Simulation summary

K₂NaInO₃ (Cmme); an optimally tuned hybrid (PBE-based); optimally tuned short-range exact-exchange fraction 26.2 %; spread of the Wannier function used for tuning 1.18 Å²